With DFT-PBEsol, we obtain for In substituting for Sn in rhombohedral AuCu5Sn6 (No. 148) (1 in 12) a ΔE_sub of 0.05 eV.

With DFT-r2SCAN, we obtain for Ca substituting for Sr (16-fold site) in tetragonal Sr2Pd5P2 (No. 123) (1 in 8) a ΔE_sub of -0.20 eV.

Calculations on Cs substituting for Rb in orthorhombic RbBaBr3 (No. 59) (1 in 6) with DFT-r2SCAN yield a ΔE_sub of -0.15 eV.

With DFT-r2SCAN, we obtain for Au substituting for Cu in BaCu2Al3 (Cmcm) (1 in 8) a ΔE_sub of -0.67 eV.

Calculations on Sn substituting for Al in trigonal Sr3ZrAl2O9 (No. 164) (1 in 4) with r2SCAN+SOC yield a ΔE_sub of 2.07 eV.

With DFT-HSE06, we obtain for Sb substituting for P in orthorhombic LaPS (No. 62) (1 in 8) a ΔE_sub of 0.51 eV.

With GAM, we obtain for N substituting for C in monoclinic Fe2CoGaC (No. 10) (1 in 6) (remark: doubtful: it includes the strain energy of another functional's geometry) a ΔE_sub of -0.31 eV.

With DFT-HSE06, we obtain for Te substituting for P (site 2 of 5) in monoclinic In6P5As (No. 6) (1 in 10) (remark: doubtful: it includes the strain energy of another functional's geometry) a ΔE_sub of 0.97 eV.